Calculated properties

ωB97M-V//ωB97X-D3(BJ) run on gas-phase ligand exchange Cu(dmap)2 + Al(CH3)3 → Cu(dmap)(CH3) + Al(dmap)(CH3)2, dmap: 1-dimethylamino-2-propoxide (remark: not checked against measurements) finished: Δ‡H at 298 K (doublet PES, referenced to separated reactants) = -61.8 kJ/mol